First-principles data

With HSE06, we obtain for Ag at an interstitial site (Agᵢ) in wurtzite GaN (charge +2, spin 1/2, about Cs symmetry) a total spin population on the Ag atoms of 0.11 electrons, a total spin population on the Ga atoms of -0.01 electrons and a total spin population on the N atoms of 0.90 electrons. Calculations on a substitutional Ag impurity at the Al site (Ag_Al) in alpha-Al₂O₃ (space group #167) (charge +1, spin 1/2, about C1 symmetry) with PBEsol on HSE06 geometries yield a total spin population on the Ag atoms of 0.32 electrons, a total spin population on the Al atoms of 0.00 electrons and a total spin population on the O atoms of 0.67 electrons. With PBEsol on HSE06 geometries, we obtain for a pair made of a substitutional Li impurity at the Zn site and a substitutional Ag impurity at the Zn site (Li_Zn–Ag_Zn) in wurtzite OZn (space group #186) (charge -1, spin 1/2, about Cs symmetry) a total spin population on the Ag atoms of 0.33 electrons, a total spin population on the Li atoms of 0.00 electrons, a total spin population on the O atoms of 0.59 electrons and a total spin population on the Zn atoms of 0.07 electrons. With r²SCAN on HSE06 geometries, we obtain for a substitutional Ag impurity at the Mg site (Ag_Mg) in MgO (space group #225) (charge 0, spin 1/2, about D4h symmetry) a total spin population on the Ag atoms of 0.46 electrons, a total spin population on the Mg atoms of 0.01 electrons and a total spin population on the O atoms of 0.53 electrons.